Computed values

| compound | space group | system | functional | remark | result |
|---|---|---|---|---|---|
| YFeC | P4₂/mmc | neutral carbon vacancy, 24-atom supercell | DFT-r2SCAN | - | near-E_F spin polarization -43.28 %; maximum spin magnetic moment on a single atom 2.754 μB |
| MgYPdAg | F-43m | (110) surface, 21.6 Å film | HSE03 | - | computed band gap E_g 0.00 eV |
| Co₃NiAl₄ | P4/mmm | copper substitutional on cobalt (site 2 of 2), 1-in-12 replacement | DFT-PBEsol | - | DOS within ~0.4 eV of E_F 0.514 states/eV per atom; near-E_F spin polarization 0.74 %; maximum spin magnetic moment on a single atom 0.173 μB |
| HfTiNi2Ge4 | P4mm | - | DFT-HSE06 | - | DOS within ~0.4 eV of E_F 0.478 states/eV per atom |
| ScCuSe2 | P-3m1 | - | mBJ | - | computed band gap E_g 0.56 eV |
| SrAl2Te4 | P4/nbm | Mg substituting for Al (site 2 of 2), 1 in 8 | MS-B86bl | - | ΔE_sub 0.40 eV |
| Y₃Sc₂GaSe₆ | Cm | - | DFT-HSE06 | - | computed band gap E_g 0.00 eV |
| Rb₂N₃I | P4/mbm | (100) surface, 15.5 Å thick film | r2SCAN+D3(BJ) | doubtful: it includes the strain energy of another functional's geometry | surface energy σ 0.25 J/m2 |